## Sc(Me-amd)3 adsorbed on Al/Sc-terminated Al3Sc(111), Me-amd: N,N'-dimethylacetamidinate
optB88-vdW//rev-vdW-DF2 results
remark: the same calculation in rev-vdW-DF2 missed its lab check
adsorption energy E_ads (negative = bound): -2.80 eV
ΔE_f [Sc(s), CH4(g), NH3(g), H2(g) reference]: 6.69 eV

## thermal-mode ALD Mo on Mo(110) (precursor: MoI4, co-reactant: CH3CH2OH), doses: 10 Pa for 2 s then 100 Pa for 10 s, with 5 s purges
a mean-field microkinetic model on r²SCAN+rVV10//rev-vdW-DF2 (worse than guessing on published processes) results
remark: this model missed its lab check; no growth of Mo; that may be false, as this functional puts deposition too far uphill
net Mo loading per cycle at T = 100 °C: 0.00 atoms/nm²
net Mo loading per cycle at T = 200 °C: 0.00 atoms/nm²

## a-SiO2 functionalized with OH at 4.1 groups/nm², Cl atom (in C2H6ClSi; bonded to Si; accepting an H bond from O) of the adsorbed product of the step O-H* + SiMe3Cl → O-SiMe2Cl* + CH4, at a coverage of 0.69/nm²
PBEsol ΔSCF on r²SCAN+rVV10 geometries results
remark: not checked against measurements; one small patch, and a learned potential made the glass; the surface is metastable, as it has a lower form; the product may have lower forms
Cl 2p3/2 BE shift (ref. Si-bonded Cl in TMCS gas): 0.29 eV

## the gas-phase dissociative electron attachment e⁻ + WOCl2 → WCl2 + O⁻
CCSD(T)//ωB97X-D3(BJ) results
remark: not checked against measurements; some of this molecule's thresholds have a large triples correction; a ground state's spin is unsure
thermochemical reaction threshold ΔE(0 K): 6.32 eV

## antiperovskite La3AlN (Pm-3m), r2SCAN structure
HSE06 + Boltzmann transport with a constant relaxation time results
remark: the same calculation in r2SCAN missed its lab check on Hall coefficients for a constant mean free path; without dispersion, so weakly bound layers or chains may lie too far apart
ordinary R_H at 295 K (low-field limit, negative if electron-like): -4.74 ×10⁻¹⁰ m³/C

## O-site vacancy in amorphous quaternary In–Ga–Zn–O, In:Ga:Zn = 3:1:2, average over 4 sites, each O site surrounded by 2 In + 1 Ga
HSE06 results
remark: a learned potential made the glass; probably too shallow; leaves out levels buried in the valence band; some of its traps are shallow in r2SCAN, and may ionise in a larger cell
occupied defect-state KS energy minus CBM energy, charge 0: -0.92 eV

## one bismuth atom on an unsupported 1T-PtS2 monolayer with two sulfur vacancies, one on each side, at the closest possible distance
HSE06+rVV10 on r²SCAN+rVV10 geometries results
remark: not checked against measurements; the empty opening is metastable; leaving the opening costs more
energy barrier for passing through the monolayer from the landing site: 2.06 eV

## Si(100)-(2×1) surface with every surface dimer terminated by one H per atom, etch step (*Ge)2(*SiH)SiF + HF(g) + H2O(g) → (*Ge)(*SiH)SiF2 + *GeH + H2O(g) (HF breaking the Si-Ge back bond, with H2O as the proton's relay; Ge in place of two of the site's Si neighbours), 1.18 nm^2 surface supercell
r²SCAN+rVV10 results
remark: the saddle covers only a later part of the step
r(Si-F) at the TS, bond formed: 1.65 Å
r(O-H) at the TS, bond formed: 0.98 Å
r(Ge-H) at the TS, bond formed: 1.92 Å
F-H separation at the saddle point (bond broken in the reaction): 1.69 Å
O-H separation at the saddle point (bond broken in the reaction): 1.14 Å
Si-Ge separation at the saddle point (bond broken in the reaction): 3.14 Å

## W(110) (clean surface), tetrakis(dimethylamido)molybdenum adsorbed on a full inhibitor layer of acetylacetone (enol) (bound by Hacac → C5H7O2* + ½ H2; 2.7 per nm²), less one molecule per cell,, simulation cell cross-section 1.48 nm²
transition-state theory on r²SCAN+rVV10 results
remark: not checked against measurements; it binds more strongly between the inhibitors; rates may be too high at low temperature; with estimated vibrations
Arrhenius activation energy of molecular desorption at 250 °C: 1.02 eV
log10 of the desorption prefactor of the molecularly adsorbed species in s⁻¹ at 250 °C: 18.6
decadic logarithm of the molecular desorption rate constant in s⁻¹ at 150 °C: 6.4
decadic logarithm of the molecular desorption rate constant in s⁻¹ at 250 °C: 8.8
decadic logarithm of the molecular desorption rate constant in s⁻¹ at 350 °C: 10.3

## Int2 (Sc(OH)F(H2O)-OSc(OH)2(H2O) + HCl, Sc–O cleavage, Sc2O3 cluster model, aq.), 3 further explicit waters, etchant at 1 mol/L, its parts already together, a path on which the metal first binds the new group; at this point: with the bond whole and a new group other than water on the metal
ωB97M-V/SMD//B3LYP-D4 results
Wiberg bond index of the Sc–O bond to the leaving group: 0.19
q_IAO(central Sc): 1.30 e
charge of the departing O atom in the intrinsic atomic orbital basis: -0.69 e
Wiberg bond order (WBO) of the new scandium–chlorine bond: 0.66

## gas-phase reaction Al(CH2CHCH2)(N(CH3)2)2 → Al(CH2CHCH)(N(CH3)2) + HN(CH3)2
PBE0-D3(BJ) results
ν_imag of the transition state (magnitude): 1357 1/cm
r(C···H) of the scissile bond in the transition structure: 1.466 Å
r(Al···N) of the scissile bond in the transition structure: 1.923 Å
N-H separation at the saddle point for the nascent bond: 1.307 Å

## the transition state of the gas-phase protolysis Ir(MeCp)(chd) + HCl → Ir(chd)Cl + MeCpH, singlet path; MeCpH: 1-methylcyclopentadiene, chd: 1,3-cyclohexadiene
ωB97X-D3(BJ) results
imaginary frequency magnitude: 256 1/cm
Σq_Hirshfeld (atoms of reactant 1): 0.53 e